Relaxed structures from a DFT study of interstitial C near the interface of nitrided SiO2 on the polar faces of 4H-SiC

They can include metastable forms and reference structures, such as a clean host or a free molecule. Learned potentials proposed many of the starting structures, and made any amorphous part.

A periodic cell (C84H3N13O62Si122, charge +2), relaxed in r2SCAN:
284
Lattice="11.0972 0 0 -0.4268 11.089 0 -0.4669 -0.38 26.8402" pbc="T T T"
N 4.867 10.05 0.276
C 8.006 0.7 0.539
C 5.728 9.284 0.629
C 1.998 2.084 0.72
C 6.424 6.392 0.723
C 3.277 7.276 0.674
C 0.26 7.933 0.675
C 10.13 2.944 0.788
N 4.938 1.506 0.931
C 1.215 5.056 0.865
N 8.518 8.729 0.884
N 10.509 10.983 0.905
N 7.106 3.567 0.968
N 4.183 4.328 0.978
N 9.285 5.798 1.003
N 2.303 10.309 0.953
Si 9.726 1.164 1.314
Si 5.037 7.532 1.302
Si 1.997 8.565 1.33
Si 10.143 9.272 1.309
Si 7.407 10.009 1.263
Si 3.858 11.011 1.343
Si 1.482 0.379 1.383
Si 6.667 1.89 1.353
Si 3.7 2.676 1.375
Si 0.747 3.344 1.432
Si 8.79 4.118 1.431
Si 5.858 4.705 1.447
Si 2.918 5.515 1.446
Si 8.11 7.031 1.405
Si -0.135 6.244 1.467
C 7.131 10.011 3.145
C 9.677 1.142 3.214
C 6.7 1.852 3.233
C 5.01 7.765 3.167
C 1.993 8.505 3.217
C 10.145 9.241 3.215
C 4.131 10.741 3.175
C 1.554 0.401 3.265
C 3.692 2.616 3.267
C 0.735 3.344 3.297
C 8.829 4.085 3.295
C 5.859 4.821 3.301
C 2.877 5.573 3.303
C -0.114 6.29 3.316
C 7.994 7.047 3.267
Si 6.27 0.142 3.842
Si 6.721 8.278 3.849
Si 3.702 9.01 3.829
Si 8.863 10.495 3.849
Si 3.263 0.893 3.895
Si 0.287 1.624 3.907
Si 8.4 2.355 3.895
Si 5.416 3.083 3.907
Si 2.434 3.84 3.934
Si 10.542 4.567 3.931
Si 7.564 5.32 3.927
Si 4.578 6.037 3.918
Si 1.588 6.795 3.918
Si 9.704 7.537 3.911
Si 0.73 9.752 3.888
C 6.273 0.131 5.745
C 6.698 8.281 5.748
C 3.717 9.007 5.738
C 8.834 10.481 5.744
C 3.291 0.875 5.777
C 0.295 1.614 5.787
C 8.407 2.353 5.779
C 5.429 3.094 5.785
C 2.442 3.84 5.806
C 10.545 4.573 5.803
C 7.558 5.325 5.799
C 4.581 6.065 5.79
C 1.587 6.797 5.798
C 9.69 7.539 5.789
C 0.73 9.741 5.774
Si 1.579 0.375 6.404
Si 9.685 1.115 6.399
Si 6.705 1.856 6.41
Si 3.725 2.604 6.416
Si 0.73 3.341 6.421
Si 8.832 4.085 6.413
Si 5.856 4.823 6.426
Si 2.872 5.568 6.423
Si -0.128 6.306 6.418
Si 7.982 7.049 6.418
Si 4.997 7.788 6.409
Si 2.012 8.517 6.42
Si 10.12 9.258 6.413
Si 7.126 9.998 6.396
Si 4.143 10.728 6.402
C 1.586 0.369 8.278
C 9.688 1.105 8.271
C 6.704 1.86 8.296
C 3.732 2.605 8.288
C 0.735 3.341 8.293
C 8.827 4.091 8.279
C 5.848 4.823 8.306
C 2.879 5.566 8.295
C -0.132 6.312 8.288
C 7.981 7.048 8.305
C 4.993 7.781 8.297
C 2.01 8.516 8.313
C 10.119 9.264 8.3
C 7.126 9.996 8.286
C 4.141 10.728 8.295
Si -0.116 -0.103 8.938
Si 7.986 0.629 8.934
Si 4.998 1.366 8.938
Si 2.034 2.082 8.894
Si 10.093 2.84 8.873
Si 7.132 3.592 8.937
Si 1.165 5.099 8.898
Si 9.268 5.807 8.938
Si 6.273 6.549 8.944
Si 8.413 8.775 8.939
Si 5.421 9.497 8.943
Si 4.146 4.329 8.953
Si 3.291 7.283 8.959
Si 0.295 8.025 8.953
Si 2.433 10.239 8.955
C 10.085 2.839 10.719
C -0.108 -0.093 10.839
C 7.987 0.635 10.827
C 4.992 1.369 10.83
C 2.045 2.071 10.752
C 7.138 3.6 10.828
C 1.165 5.111 10.755
C 9.271 5.805 10.835
C 6.275 6.549 10.836
C 8.415 8.784 10.829
C 5.414 9.488 10.841
C 4.147 4.332 10.856
C 3.281 7.275 10.861
C 0.28 8.022 10.857
C 2.425 10.234 10.862
Si 0.73 3.34 11.161
Si 9.707 1.148 11.446
Si 6.698 1.877 11.449
Si 8.864 4.069 11.448
Si 7.989 7.054 11.445
Si 1.589 0.399 11.513
Si 3.704 2.605 11.472
Si 5.864 4.827 11.487
Si 2.845 5.546 11.5
Si -0.122 6.282 11.499
Si 4.986 7.757 11.501
Si 1.984 8.501 11.495
Si 10.117 9.286 11.484
Si 7.118 10.004 11.462
Si 4.14 10.731 11.469
C 0.737 3.33 12.884
C 9.726 1.173 13.34
C 6.686 1.887 13.314
C 8 7.062 13.305
C 7.112 10.012 13.345
C 3.691 2.614 13.375
C 8.903 4.053 13.363
C 5.907 4.835 13.396
C 2.828 5.506 13.432
C -0.126 6.256 13.448
C 4.971 7.726 13.418
C 1.97 8.488 13.374
C 10.114 9.316 13.389
C 4.139 10.716 13.355
C 1.594 0.418 13.496
Si 0.358 1.841 13.912
Si 8.406 2.362 13.94
Si 2.214 3.741 13.904
Si -0.373 4.388 13.918
Si 7.664 5.337 13.937
Si 3.684 8.988 13.939
Si 6.256 0.164 13.96
Si 3.335 0.892 14.019
Si 5.424 3.133 14.005
Si 9.677 7.589 13.971
Si 6.7 8.268 13.984
Si 8.805 10.556 13.957
Si 4.553 5.967 14.07
Si 1.568 6.739 14.095
Si 0.719 9.746 14.085
C 0.736 3.302 15.205
O 7.955 5.46 15.547
H 6.711 8.262 15.463
O 3.642 0.972 15.639
O 8.392 2.193 15.576
O 3.49 8.951 15.559
O 8.557 10.741 15.589
N 6.305 0.413 15.699
O 4.554 5.681 15.705
N 9.504 7.785 15.678
N 5.378 3.107 15.76
N 0.74 9.432 15.827
N 1.64 6.802 15.866
Si 7.927 0.755 16.211
Si 5.061 1.467 16.308
H 0.72 3.276 16.294
Si 2.141 8.444 16.309
Si 8.992 6.326 16.445
Si 5.018 4.5 16.749
O 10.367 5.45 16.694
Si -0.62 8.783 16.713
Si 0.619 6.259 17.183
O 6.136 5.175 17.719
O 0.037 7.687 17.729
O 7.92 0.866 17.789
O 3.924 3.933 17.846
O 8.236 6.773 17.77
O 2.605 8.42 17.832
O 9.763 9.698 17.838
O 4.912 1.517 17.922
Si 6.884 6.349 18.537
O 1.171 5.654 18.604
O 5.964 7.674 18.703
O 0.286 0.654 18.849
Si 4.002 2.589 18.766
O 2.521 1.991 18.981
Si 10.016 10.472 19.232
Si 7.626 0.379 19.293
O 6.032 10.336 19.343
Si 2.478 8.852 19.369
O 2.082 10.419 19.379
Si 1.732 0.738 19.581
O 9.009 -0.245 19.811
Si 5.54 8.833 19.754
O 7.443 5.809 19.948
Si 0.696 6.372 20.021
O 3.952 8.771 20.014
O 10.156 6.206 20.122
O 1.439 7.832 20.1
O 7.409 1.725 20.16
O 4.638 2.798 20.231
O -0.371 9.797 20.568
Si 8.817 5.514 20.75
O 8.931 3.888 20.877
O 1.439 0.848 21.189
O 6.23 8.44 21.161
Si 7.926 2.704 21.353
O 1.215 5.641 21.384
Si 5.135 2.595 21.747
Si 0.223 10.657 21.83
O 6.553 3.362 21.938
O 5.426 1.048 22.171
O 8.593 6.134 22.223
O 7.593 10.429 22.173
O 8.67 1.836 22.512
Si 6.615 9.201 22.511
O 10.543 0.028 22.785
O 3.986 3.094 22.761
O 1.268 9.883 22.811
Si 8.99 0.324 22.993
Si 1.316 5.765 22.98
O 5.324 9.787 23.29
O 2.413 6.871 23.442
Si 5.28 0.216 23.546
Si 7.745 6.614 23.482
O 7.356 8.167 23.47
O 1.822 4.351 23.555
O 6.394 5.724 23.654
O -0.061 6.152 23.731
O 3.729 0.184 23.926
Si 3.18 3.641 24.03
Si 2.028 10.329 24.171
O 8.646 0.017 24.573
O 6.14 0.856 24.798
O 4.194 4.668 24.778
Si 5.305 5.828 24.82
O 8.644 6.518 24.81
O 4.603 7.3 24.825
Si 2.993 7.491 24.799
O 2.533 9.013 24.959
O 1.508 0.115 25.149
O 2.649 2.527 25.085
Si 10.145 6.055 25.073
O -0.062 2.143 25.199
O 8.263 2.385 25.351
Si 7.617 0.875 25.482
O 10.015 4.473 25.458
Si 1.416 1.645 25.668
Si 9.739 2.918 25.799
O 2.503 6.656 26.131
O -0.275 7.151 26.115
O 6.172 5.75 26.198
H 0.8 4.681 26.616

A periodic cell (C84H3N13O62Si122, charge +2), relaxed in r2SCAN:
284
Lattice="11.0972 0 0 -0.4268 11.089 0 -0.4669 -0.38 26.8402" pbc="T T T"
C 7.984 0.703 0.557
C 2.029 2.066 0.705
C 3.316 7.283 0.719
C 0.191 7.95 0.67
C 10.129 2.947 0.812
N 5.004 1.381 0.93
C 1.223 5.067 0.865
C 6.334 6.625 0.88
N 8.383 8.8 0.907
N 5.406 9.572 0.894
N 2.452 10.257 0.942
N 10.547 10.986 0.905
N 7.089 3.617 0.99
N 4.198 4.29 0.974
N 9.237 5.842 1.013
Si 9.729 1.144 1.331
Si 1.988 8.565 1.329
Si 10.069 9.316 1.316
Si 7.11 10.032 1.294
Si 1.578 0.337 1.374
Si 6.682 1.88 1.371
Si 3.743 2.572 1.374
Si 0.768 3.338 1.435
Si 4.95 7.955 1.415
Si 4.124 10.779 1.387
Si 8.794 4.134 1.468
Si 5.801 4.642 1.541
Si 2.936 5.524 1.462
Si -0.139 6.259 1.474
Si 8.166 7.145 1.495
C 9.686 1.145 3.225
C 1.994 8.505 3.226
C 10.131 9.252 3.219
C 7.133 10.043 3.204
C 1.581 0.391 3.255
C 6.712 1.868 3.253
C 3.713 2.604 3.263
C 0.751 3.345 3.297
C 8.835 4.1 3.315
C 5.859 4.857 3.335
C 2.886 5.573 3.311
C -0.117 6.298 3.319
C 7.98 7.074 3.312
C 4.99 7.8 3.258
C 4.141 10.749 3.264
Si 6.276 0.153 3.908
Si 3.284 0.883 3.915
Si 0.304 1.616 3.905
Si 8.413 2.36 3.916
Si 5.421 3.08 3.933
Si 2.452 3.836 3.938
Si 10.558 4.57 3.944
Si 1.592 6.8 3.93
Si 9.714 7.557 3.939
Si 6.705 8.328 3.912
Si 3.694 9.036 3.909
Si 0.727 9.754 3.892
Si 8.845 10.503 3.874
Si 7.575 5.337 3.961
Si 4.569 6.083 3.952
C 6.28 0.15 5.795
C 3.294 0.887 5.797
C 0.305 1.619 5.786
C 8.417 2.363 5.796
C 5.436 3.108 5.802
C 2.452 3.846 5.808
C 10.554 4.581 5.811
C 7.562 5.338 5.82
C 4.584 6.076 5.814
C 1.592 6.803 5.808
C 9.694 7.549 5.807
C 6.701 8.296 5.794
C 3.71 9.02 5.795
C 0.732 9.748 5.78
C 8.841 10.492 5.767
Si 1.585 0.383 6.419
Si 9.697 1.122 6.416
Si 6.715 1.871 6.441
Si 3.728 2.612 6.435
Si 0.74 3.345 6.43
Si 8.841 4.094 6.432
Si 2.876 5.574 6.441
Si -0.121 6.314 6.435
Si 7.986 7.063 6.449
Si 4.997 7.8 6.448
Si 2.008 8.526 6.448
Si 10.124 9.273 6.434
Si 7.136 10.015 6.435
Si 4.144 10.746 6.439
Si 5.857 4.837 6.451
C 1.59 0.377 8.289
C 9.697 1.117 8.285
C 6.713 1.875 8.318
C 3.74 2.616 8.301
C 0.742 3.349 8.299
C 8.835 4.101 8.293
C 5.855 4.834 8.323
C 2.883 5.575 8.307
C -0.127 6.321 8.3
C 7.989 7.057 8.326
C 4.999 7.791 8.324
C 2.011 8.524 8.333
C 10.126 9.273 8.316
C 7.135 10.008 8.315
C 4.146 10.74 8.322
Si 2.04 2.091 8.906
Si 10.101 2.849 8.888
Si 1.169 5.106 8.911
Si -0.11 -0.093 8.954
Si 7.995 0.642 8.956
Si 5.004 1.38 8.959
Si 7.139 3.605 8.957
Si 4.151 4.339 8.968
Si 9.275 5.816 8.955
Si 6.279 6.56 8.966
Si 3.294 7.292 8.977
Si 0.298 8.034 8.973
Si 8.42 8.786 8.961
Si 5.428 9.509 8.967
Si 2.436 10.249 8.973
C 10.095 2.847 10.731
C 7.998 0.645 10.845
C 5.002 1.379 10.844
C 2.052 2.081 10.76
C 7.148 3.609 10.843
C 1.173 5.118 10.764
C 9.28 5.812 10.849
C 8.424 8.79 10.847
C -0.102 -0.085 10.852
C 4.156 4.341 10.866
C 6.284 6.557 10.853
C 3.288 7.283 10.874
C 0.287 8.03 10.873
C 5.424 9.496 10.858
C 2.432 10.243 10.874
Si 0.74 3.346 11.173
Si 1.597 0.407 11.52
Si 9.718 1.155 11.46
Si 6.71 1.885 11.46
Si 3.713 2.613 11.478
Si 8.875 4.075 11.461
Si 5.874 4.833 11.497
Si 2.854 5.552 11.505
Si -0.112 6.288 11.508
Si 7.999 7.059 11.459
Si 4.995 7.763 11.511
Si 1.994 8.51 11.503
Si 10.127 9.293 11.498
Si 7.13 10.011 11.475
Si 4.15 10.739 11.476
C 0.743 3.34 12.895
C 6.696 1.894 13.323
C 8.009 7.069 13.319
C 9.736 1.182 13.355
C 3.698 2.623 13.38
C 8.912 4.061 13.376
C 5.914 4.842 13.406
C 2.836 5.514 13.433
C 4.98 7.734 13.427
C 1.98 8.501 13.381
C 10.123 9.324 13.403
C 7.124 10.018 13.357
C 4.15 10.724 13.358
C 1.6 0.428 13.501
C -0.117 6.265 13.456
Si 0.369 1.85 13.92
Si 8.416 2.37 13.949
Si 2.224 3.748 13.907
Si -0.362 4.395 13.923
Si 7.671 5.341 13.944
Si 3.698 8.998 13.939
Si 6.269 0.168 13.957
Si 3.342 0.897 14.008
Si 5.433 3.136 14.001
Si 9.688 7.595 13.975
Si 6.709 8.274 13.992
Si 8.816 10.565 13.97
Si 4.56 5.973 14.066
Si 1.582 6.749 14.083
Si 0.73 9.757 14.087
C 0.75 3.312 15.215
H 6.719 8.267 15.472
O 3.641 0.97 15.63
O 8.395 2.202 15.588
O 7.958 5.463 15.558
O 3.507 8.966 15.561
O 8.567 10.749 15.607
N 6.315 0.409 15.699
O 4.55 5.683 15.704
N 9.519 7.788 15.687
N 5.386 3.104 15.76
N 0.754 9.443 15.836
N 1.659 6.815 15.854
Si 7.931 0.764 16.216
Si 5.064 1.457 16.284
H 0.737 3.286 16.305
Si 2.157 8.456 16.302
Si 9 6.33 16.445
Si 5.01 4.495 16.735
O 10.376 5.455 16.701
Si -0.6 8.782 16.715
Si 0.643 6.259 17.151
O 6.108 5.186 17.723
O 0.066 7.683 17.728
O 7.914 0.886 17.8
O 3.913 3.915 17.825
O 8.228 6.779 17.765
O 2.633 8.434 17.826
O 4.888 1.476 17.893
O 9.779 9.684 17.853
Si 6.868 6.364 18.517
O 1.239 5.656 18.559
Si 3.995 2.561 18.719
O 5.965 7.697 18.713
O 0.278 0.654 18.876
O 2.513 1.996 19.012
Si 10.012 10.463 19.24
Si 7.63 0.395 19.301
Si 2.489 8.859 19.359
O 2.081 10.422 19.387
O 6.024 10.363 19.364
Si 1.727 0.736 19.598
O 9.002 -0.257 19.812
Si 5.542 8.854 19.761
O 7.427 5.816 19.933
O 10.169 6.143 19.945
Si 0.703 6.378 19.943
O 3.955 8.779 20.034
O 4.718 2.742 20.146
O 1.446 7.834 20.08
O 7.431 1.735 20.192
O -0.383 9.786 20.584
Si 8.842 5.542 20.66
O 8.862 3.935 20.953
O 1.437 0.832 21.211
O 6.244 8.468 21.174
O 1.14 5.672 21.35
Si 7.889 2.716 21.403
Si 5.095 2.45 21.669
Si 0.21 10.645 21.843
O 6.463 3.273 22.005
O 5.427 0.924 22.124
O 8.783 6.333 22.073
O 7.562 10.519 22.174
O 3.779 2.82 22.542
Si 6.644 9.25 22.507
O 8.68 1.886 22.56
O 10.532 0.032 22.797
O 1.249 9.856 22.826
Si 1.226 5.723 22.942
Si 8.988 0.364 23.02
O 6.425 5.864 23.097
Si 7.839 6.706 23.283
O 5.353 9.741 23.348
O 1.683 4.245 23.4
O 7.48 8.251 23.44
Si 5.286 0.172 23.549
O 2.357 6.769 23.468
O -0.117 6.113 23.742
Si 3.034 3.486 23.781
O 3.733 0.153 23.921
Si 5.213 5.758 24.093
O 4.165 4.596 24.236
Si 2.037 10.295 24.171
O 4.641 7.181 24.544
O 8.64 0.028 24.593
O 8.544 6.376 24.697
O 6.135 0.868 24.772
Si 3.021 7.441 24.762
O 2.594 8.966 24.917
O 2.609 2.514 25.001
Si 10.073 6.018 25.072
O 1.52 0.078 25.156
O -0.077 2.114 25.218
O 8.239 2.381 25.384
Si 7.592 0.864 25.51
O 9.983 4.451 25.494
O 6.221 5.231 25.509
Si 1.411 1.615 25.665
Si 9.725 2.889 25.829
O 2.704 6.635 26.143
O -0.372 7.143 26.098
C 6.037 5.794 26.535
H 0.806 4.694 26.615

A periodic cell (C84H3N13O62Si122, charge -4), relaxed in r2SCAN:
284
Lattice="11.0972 0 0 -0.4268 11.089 0 -0.4669 -0.38 26.8402" pbc="T T T"
C 7.989 0.706 0.565
C 2.036 2.046 0.723
Si 5.823 4.745 0.75
C 3.259 7.288 0.728
C 0.199 7.945 0.716
C 10.15 2.924 0.808
C 6.226 6.604 0.835
C 1.209 5.057 0.891
N 8.4 8.888 0.896
N 5.4 9.572 0.908
N 10.562 10.977 0.913
N 5.012 1.378 0.951
N 7.159 3.55 1.016
N 4.102 4.244 0.953
N 9.277 5.777 0.995
N 2.45 10.246 0.96
Si 7.995 7.091 1.097
Si 9.739 1.132 1.32
Si 10.042 9.303 1.315
Si 7.108 10.019 1.271
Si 1.584 0.324 1.374
Si 6.697 1.909 1.387
Si 3.752 2.587 1.385
Si 0.774 3.328 1.436
Si 2.945 5.501 1.447
Si 4.996 7.851 1.355
Si 1.984 8.544 1.352
Si 4.146 10.756 1.389
Si 8.783 4.126 1.451
Si -0.178 6.234 1.481
C 9.687 1.134 3.227
C 8.003 7.067 3.215
C 10.136 9.245 3.229
C 7.125 10.035 3.204
C 1.584 0.381 3.269
C 6.711 1.85 3.271
C 3.715 2.592 3.279
C 0.751 3.333 3.306
C 8.841 4.086 3.315
C 5.855 4.834 3.305
C 2.884 5.563 3.314
C -0.115 6.289 3.333
C 4.973 7.79 3.252
C 1.993 8.501 3.253
C 4.137 10.737 3.279
Si 6.722 8.272 3.829
Si 8.837 10.483 3.848
Si 6.276 0.141 3.894
Si 3.293 0.88 3.907
Si 0.302 1.606 3.891
Si 8.405 2.361 3.895
Si 5.444 3.146 3.872
Si 2.463 3.833 3.919
Si 10.544 4.566 3.925
Si 7.525 5.352 3.854
Si 4.619 6.037 3.883
Si 1.595 6.784 3.914
Si 9.666 7.531 3.883
Si 3.711 9.007 3.891
Si 0.722 9.739 3.886
C 6.276 0.135 5.799
C 3.29 0.877 5.806
C 0.302 1.609 5.789
C 8.415 2.352 5.796
C 5.433 3.087 5.795
C 2.451 3.836 5.81
C 10.555 4.572 5.811
C 7.57 5.332 5.791
C 4.575 6.07 5.802
C 1.59 6.794 5.812
C 9.695 7.541 5.796
C 6.701 8.279 5.767
C 3.707 9.012 5.799
C 0.73 9.742 5.789
C 8.838 10.483 5.763
Si 1.583 0.374 6.406
Si 9.69 1.112 6.397
Si 6.703 1.864 6.414
Si 3.738 2.605 6.414
Si 0.739 3.34 6.407
Si 8.831 4.096 6.398
Si 5.859 4.829 6.39
Si 2.885 5.568 6.417
Si -0.127 6.309 6.409
Si 7.984 7.046 6.404
Si 4.999 7.781 6.408
Si 2.009 8.516 6.427
Si 10.118 9.257 6.408
Si 7.13 9.99 6.398
Si 4.141 10.732 6.422
C 1.587 0.371 8.294
C 9.694 1.107 8.284
C 6.711 1.866 8.314
C 3.735 2.607 8.302
C 0.738 3.34 8.293
C 8.832 4.091 8.285
C 5.853 4.825 8.306
C 2.88 5.564 8.306
C -0.129 6.309 8.298
C 7.985 7.048 8.317
C 4.998 7.781 8.314
C 2.006 8.514 8.329
C 10.122 9.264 8.313
C 7.131 9.995 8.302
C 4.143 10.73 8.324
Si -0.114 -0.103 8.943
Si 7.987 0.629 8.935
Si 5.003 1.371 8.944
Si 2.035 2.089 8.898
Si 10.099 2.843 8.874
Si 7.134 3.599 8.934
Si 4.152 4.332 8.949
Si 1.167 5.094 8.902
Si 9.27 5.808 8.934
Si 6.277 6.548 8.94
Si 8.414 8.773 8.939
Si 5.426 9.497 8.949
Si 3.294 7.284 8.957
Si 0.295 8.025 8.955
Si 2.433 10.236 8.959
C 10.097 2.843 10.731
C 7.992 0.631 10.833
C 5.001 1.371 10.839
C 2.045 2.079 10.763
C 7.142 3.603 10.835
C 1.168 5.106 10.772
C 9.277 5.804 10.845
C 6.28 6.55 10.847
C 8.419 8.784 10.841
C -0.103 -0.09 10.854
C 4.154 4.332 10.867
C 3.287 7.274 10.865
C 0.285 8.026 10.864
C 5.42 9.49 10.855
C 2.427 10.228 10.868
Si 0.737 3.338 11.187
Si 9.706 1.156 11.448
Si 6.71 1.876 11.444
Si 7.997 7.051 11.443
Si 1.607 0.404 11.515
Si 3.703 2.598 11.474
Si 8.87 4.061 11.452
Si 5.87 4.825 11.48
Si 2.846 5.546 11.501
Si -0.112 6.282 11.499
Si 4.987 7.757 11.494
Si 1.991 8.496 11.491
Si 10.125 9.284 11.481
Si 7.124 10.004 11.457
Si 4.139 10.731 11.467
C 0.734 3.319 12.918
C 9.719 1.175 13.344
C 6.681 1.883 13.319
C 8 7.061 13.315
C 3.688 2.613 13.382
C 8.902 4.053 13.379
C 5.906 4.829 13.406
C 2.828 5.506 13.436
C 4.973 7.718 13.424
C 1.968 8.489 13.386
C 10.118 9.315 13.399
C 7.117 10.01 13.351
C 4.143 10.707 13.362
C 1.599 0.419 13.497
C -0.127 6.253 13.454
Si 6.254 0.156 13.946
Si 8.405 2.358 13.918
Si 2.223 3.738 13.928
Si -0.376 4.384 13.929
Si 7.663 5.333 13.933
Si 3.69 8.982 13.925
Si 3.337 0.887 13.987
Si 0.353 1.815 13.956
Si 5.417 3.123 13.991
Si 9.683 7.585 13.956
Si 6.7 8.265 13.975
Si 8.815 10.559 13.956
Si 4.552 5.962 14.059
Si 1.568 6.732 14.073
Si 0.72 9.758 14.077
C 0.734 3.294 15.239
H 6.71 8.258 15.459
O 3.627 0.958 15.631
O 8.377 2.188 15.571
O 7.934 5.466 15.56
O 3.501 8.926 15.559
O 8.544 10.729 15.599
N 6.297 0.399 15.7
O 4.557 5.683 15.715
N 9.514 7.786 15.682
N 5.376 3.096 15.763
N 0.753 9.432 15.836
N 1.626 6.79 15.87
Si 7.917 0.752 16.193
Si 5.046 1.452 16.281
H 0.719 3.274 16.33
Si 2.143 8.428 16.288
Si 8.974 6.339 16.439
Si 5.007 4.486 16.734
O 10.333 5.456 16.748
Si -0.607 8.786 16.705
Si 0.605 6.26 17.18
O 6.117 5.16 17.728
O 0.032 7.69 17.736
O 7.922 0.857 17.778
O 3.918 3.917 17.846
O 8.193 6.805 17.753
O 2.61 8.411 17.82
O 9.797 9.706 17.848
O 4.884 1.488 17.901
Si 6.861 6.345 18.532
O 1.166 5.664 18.605
O 5.919 7.657 18.71
Si 3.992 2.564 18.751
O 0.242 0.685 18.892
O 2.496 1.99 18.972
Si 7.611 0.364 19.273
Si 2.452 8.861 19.346
O 6.006 10.33 19.305
O 2.042 10.426 19.331
Si 10.005 10.468 19.253
Si 1.707 0.745 19.591
Si 5.516 8.834 19.755
O 8.546 10.789 19.794
O 7.435 5.796 19.929
Si 0.67 6.385 20.018
O 3.923 8.798 20.005
O 7.417 1.712 20.131
O 10.129 6.187 20.091
O 1.4 7.861 20.07
O 4.643 2.739 20.204
O -0.379 9.819 20.594
Si 8.797 5.501 20.764
O 8.9 3.866 20.864
O 6.22 8.453 21.141
O 1.451 0.841 21.198
Si 7.894 2.682 21.355
O 1.199 5.694 21.369
Si 5.106 2.54 21.746
O 6.513 3.34 21.897
Si 0.227 10.665 21.876
O 5.487 1.003 22.137
O 8.586 6.125 22.212
O 7.636 10.361 22.188
O 8.632 1.795 22.492
Si 6.621 9.153 22.533
O 3.897 2.932 22.702
O 10.534 0.058 22.794
O 1.269 9.882 22.829
Si 8.969 0.3 23.035
Si 1.325 5.761 22.988
O 5.338 9.774 23.276
O 1.721 4.256 23.387
O 2.373 6.893 23.446
O 7.328 8.082 23.441
Si 5.309 0.205 23.545
Si 7.732 6.527 23.531
O 6.484 5.551 23.7
O -0.051 6.13 23.734
O 3.746 0.185 23.849
Si 3.138 3.683 23.933
Si 2.091 10.293 24.193
O 4.018 4.944 24.278
O 8.619 -0.011 24.593
O 6.164 0.856 24.77
O 8.735 6.55 24.766
O 4.695 7.209 24.786
Si 3.116 7.414 24.801
O 2.664 8.982 24.898
O 2.641 2.58 25.041
Si 5.45 5.651 25.003
O 1.58 0.114 25.141
Si 10.188 6.035 25.104
O -0.035 2.109 25.216
O 8.312 2.347 25.334
O 10.037 4.439 25.428
Si 7.609 0.868 25.549
Si 1.466 1.652 25.685
Si 9.768 2.893 25.837
O 5.478 4.258 25.949
O 2.537 6.675 26.144
O -0.26 7.137 26.139
C 6.508 6.439 26.392
H 0.805 4.685 26.642
